compound & symmetry & case & theory & result \\
\hline
Fe$_5$Co$_4$Ni & P4/mmm & - & PBEsol & D(E) averaged from about 0.4 eV below to about 0.4 eV above E$_F$ 0.917 states/eV per atom; DOS spin polarization near E$_F$ -64.95 %; max. atomic spin moment m$_s$ 2.715 μ_B \\
AuBeSb & Cmc2$_1$ & neutral $\mathrm{V_{Au}}$ defect, 24 atoms per supercell & PBEsol & D(E) averaged from about 0.4 eV below to about 0.4 eV above E$_F$ 0.151 states/eV per atom \\
MgZrInC & P-6m2 & neutral $\mathrm{Mg_{In}}$ defect (next to 6 In and 6 Zr), 32 atoms per supercell & r2SCAN & D(E) averaged from about 0.4 eV below to about 0.4 eV above E$_F$ 0.318 states/eV per atom \\
KNa$_4$Ba & P-6m2 & - & PBE+D3 & D(E) averaged from about 0.4 eV below to about 0.4 eV above E$_F$ 0.746 states/eV per atom \\